First-principles data

Cu$_{2}$CdSiTe$_{2}$Se$_{2}$ (Fmm2), F atom occupying a Se lattice site / r2SCAN+rVV10 with HSE06 band edges / trap depth E$_{c}$ − E$_{t}$ (+/0): 0.01 eV